Simulation summary

1. Al3AuZr2 (R-3m, No. 166): DFT-r2SCAN modulus of elasticity in shear 89.9 GPa, Young's modulus (Y) 220 GPa, Poisson's ratio 0.23, calculated density 7.21 g/cm^3, hydrostatic bulk modulus 134 GPa, universal anisotropy index (5G_V/GR + KV/KR − 6) 0.02
2. Pd2LaSbP (P4/nmm, No. 129): DFT-r2SCAN modulus of elasticity in shear 36.8 GPa, Young's modulus (Y) 99.6 GPa, Poisson's ratio 0.35, calculated density 8.16 g/cm^3, hydrostatic bulk modulus 113 GPa, universal anisotropy index (5G_V/GR + KV/KR − 6) 0.06
3. La3GeBi (Cmcm, No. 63): r2SCAN+rVV10 modulus of elasticity in shear 27.9 GPa, Young's modulus (Y) 69.6 GPa, Poisson's ratio 0.25, calculated density 7.03 g/cm^3, hydrostatic bulk modulus 43.6 GPa, universal anisotropy index (5G_V/GR + KV/KR − 6) 0.89
4. Zr5Sb3As (P63/mcm): DFT-r2SCAN modulus of elasticity in shear 56.8 GPa, Young's modulus (Y) 147 GPa, Poisson's ratio 0.29, calculated density 7.76 g/cm^3, hydrostatic bulk modulus 117 GPa, universal anisotropy index (5G_V/GR + KV/KR − 6) 0.13
5. BaSr5Mg4 (P4/mmm): DFT-r2SCAN modulus of elasticity in shear 10.7 GPa, Young's modulus (Y) 26.4 GPa, Poisson's ratio 0.23, calculated density 2.66 g/cm^3, hydrostatic bulk modulus 16.4 GPa, universal anisotropy index (5G_V/GR + KV/KR − 6) 0.76
6. AuCuSe3S (P2_1/m, No. 11): DFT-r2SCAN modulus of elasticity in shear 24.7 GPa, Young's modulus (Y) 61.6 GPa, Poisson's ratio 0.25, calculated density 6.75 g/cm^3, hydrostatic bulk modulus 32.9 GPa, universal anisotropy index (5G_V/GR + KV/KR − 6) 2.3
7. Cu8Cs3Se6 (C2/m, No. 12): DFT-r2SCAN modulus of elasticity in shear 17.6 GPa, Young's modulus (Y) 45.7 GPa, Poisson's ratio 0.30, calculated density 5.99 g/cm^3, hydrostatic bulk modulus 38.0 GPa, universal anisotropy index (5G_V/GR + KV/KR − 6) 0.67
8. AlAuCu2Se4 (I-42m, No. 121): DFT-r2SCAN modulus of elasticity in shear 10.4 GPa, Young's modulus (Y) 29.8 GPa, Poisson's ratio 0.43, calculated density 6.24 g/cm^3, hydrostatic bulk modulus 71.5 GPa, universal anisotropy index (5G_V/GR + KV/KR − 6) 8.6
9. ScH3 (Fm-3m): DFT-r2SCAN modulus of elasticity in shear 44.3 GPa, Young's modulus (Y) 118 GPa, Poisson's ratio 0.33, calculated density 2.98 g/cm^3, hydrostatic bulk modulus 117 GPa, universal anisotropy index (5G_V/GR + KV/KR − 6) 6.8 [observed: ScH3 (hexagonal (hcp metal sublattice)): bulk modulus = 103 GPa (pressure derivative 2.6, equation of state fit)]
10. SnCu4Sr2Ge3 (P-4m2, No. 115): DFT-r2SCAN modulus of elasticity in shear 40.1 GPa, Young's modulus (Y) 103 GPa, Poisson's ratio 0.28, calculated density 6.60 g/cm^3, hydrostatic bulk modulus 76.9 GPa, universal anisotropy index (5G_V/GR + KV/KR − 6) 0.11
11. Y2Bi2O7 (P21): DFT-r2SCAN modulus of elasticity in shear 50.7 GPa, Young's modulus (Y) 132 GPa, Poisson's ratio 0.30, calculated density 7.34 g/cm^3, hydrostatic bulk modulus 108 GPa, universal anisotropy index (5G_V/GR + KV/KR − 6) 0.10
12. HgCu2GeTe3S (Cm, No. 8): r2SCAN+rVV10 modulus of elasticity in shear 23.2 GPa, Young's modulus (Y) 61.5 GPa, Poisson's ratio 0.33, calculated density 6.54 g/cm^3, hydrostatic bulk modulus 58.5 GPa, universal anisotropy index (5G_V/GR + KV/KR − 6) 0.86
13. TiO5S (C2/c, No. 15): DFT-r2SCAN modulus of elasticity in shear 47.8 GPa, Young's modulus (Y) 117 GPa, Poisson's ratio 0.23, calculated density 3.16 g/cm^3, hydrostatic bulk modulus 59.4 GPa, universal anisotropy index (5G_V/GR + KV/KR − 6) 1.6 [observed: TiO5S (phase not stated): density = 2.96 g/cm³]
14. MgSeF6 (P2_1/c, No. 14): DFT-r2SCAN modulus of elasticity in shear 29.5 GPa, Young's modulus (Y) 64.5 GPa, Poisson's ratio 0.09, calculated density 3.41 g/cm^3, hydrostatic bulk modulus 25.3 GPa, universal anisotropy index (5G_V/GR + KV/KR − 6) 2.3
15. Sn2Cr3Se8 (C2/m, No. 12): DFT-r2SCAN modulus of elasticity in shear 29.5 GPa, Young's modulus (Y) 71.8 GPa, Poisson's ratio 0.22, calculated density 5.53 g/cm^3, hydrostatic bulk modulus 41.1 GPa, universal anisotropy index (5G_V/GR + KV/KR − 6) 0.37
16. Au3O8C2 (P2_1/c, No. 14): DFT-r2SCAN modulus of elasticity in shear 19.3 GPa, Young's modulus (Y) 51.7 GPa, Poisson's ratio 0.34, calculated density 6.95 g/cm^3, hydrostatic bulk modulus 46.7 GPa, universal anisotropy index (5G_V/GR + KV/KR − 6) 2.7
17. BeZnS2 (I-42d, No. 122): DFT-r2SCAN modulus of elasticity in shear 50.1 GPa, Young's modulus (Y) 126 GPa, Poisson's ratio 0.26, calculated density 3.42 g/cm^3, hydrostatic bulk modulus 87.5 GPa, universal anisotropy index (5G_V/GR + KV/KR − 6) 0.58
18. Ta2CoO6 (P321, No. 150): r2SCAN+U modulus of elasticity in shear 105 GPa, Young's modulus (Y) 272 GPa, Poisson's ratio 0.30, calculated density 8.58 g/cm^3, hydrostatic bulk modulus 222 GPa, universal anisotropy index (5G_V/GR + KV/KR − 6) 0.18
19. Cs2BaO4 (I-42d, No. 122): DFT-r2SCAN modulus of elasticity in shear 13.3 GPa, Young's modulus (Y) 34.8 GPa, Poisson's ratio 0.31, calculated density 4.84 g/cm^3, hydrostatic bulk modulus 29.9 GPa, universal anisotropy index (5G_V/GR + KV/KR − 6) 0.15
20. TiScO3 (R-3, No. 148): r2SCAN+U modulus of elasticity in shear 57.7 GPa, Young's modulus (Y) 158 GPa, Poisson's ratio 0.37, calculated density 4.17 g/cm^3, hydrostatic bulk modulus 193 GPa, universal anisotropy index (5G_V/GR + KV/KR − 6) 1.6
21. Eu5Pt2 (C2/c): DFT-r2SCAN modulus of elasticity in shear 15.4 GPa, Young's modulus (Y) 40.4 GPa, Poisson's ratio 0.31, calculated density 8.83 g/cm^3, hydrostatic bulk modulus 35.2 GPa, universal anisotropy index (5G_V/GR + KV/KR − 6) 0.60
22. AuMoTiHf (P4mm, No. 99): DFT-r2SCAN modulus of elasticity in shear 46.9 GPa, Young's modulus (Y) 128 GPa, Poisson's ratio 0.37, calculated density 12.3 g/cm^3, hydrostatic bulk modulus 163 GPa, universal anisotropy index (5G_V/GR + KV/KR − 6) 0.20
23. MnAgO2 (Cmcm, No. 63): r2SCAN+U modulus of elasticity in shear 35.5 GPa, Young's modulus (Y) 97.1 GPa, Poisson's ratio 0.37, calculated density 6.41 g/cm^3, hydrostatic bulk modulus 111 GPa, universal anisotropy index (5G_V/GR + KV/KR − 6) 7.8
24. Hf3C2 (R-3m): DFT-r2SCAN modulus of elasticity in shear 79.5 GPa, Young's modulus (Y) 207 GPa, Poisson's ratio 0.30, calculated density 12.5 g/cm^3, hydrostatic bulk modulus 171 GPa, universal anisotropy index (5G_V/GR + KV/KR − 6) 4.8